* ZrF4 + Si2Cl6 → Zr(SiCl3)F3 + SiCl3F (silylation, gas phase): ωB97X-D3(BJ) Si-F distance (new bond in the second product) 1.58 Å, Si-F Mayer bond order (new bond in the second product) 1.18, Hirshfeld charge on the Si in the second product 0.42 e
* exchange reaction SiHCl3(g) + SiF4(g) → SiCl3F(g) + SiHF3(g): ωB97X-D3(BJ) Si-F distance (new bond in the first product) 1.58 Å, Si-F Mayer bond order (new bond in the first product) 1.18, Hirshfeld charge on the Si in the first product 0.42 e, Si-H distance (new bond in the second product) 1.46 Å, Si-H Mayer bond order (new bond in the second product) 0.97, Hirshfeld charge on the Si in the second product 0.61 e
* exchange reaction SiF4(g) + SiH2I2(g) → SiF3I(g) + SiH2FI(g): ωB97X-D3(BJ) Si-F distance (reacting bond in the first reactant) 1.57 Å, Si-F Mayer bond order (reacting bond in the first reactant) 1.20, Hirshfeld charge on the Si in the first reactant 0.69 e, Si-I distance (reacting bond in the second reactant) 2.41 Å, Si-I Mayer bond order (reacting bond in the second reactant) 1.18, Hirshfeld charge on the Si in the second reactant 0.24 e
* the transition state of the gas-phase ligand exchange GaHF2 + SiH4 → GaH2F + SiH3F, singlet path: ωB97X-D3(BJ) Si-F distance (forming bond) 1.87 Å, Si-F Mayer bond order (forming bond) 0.54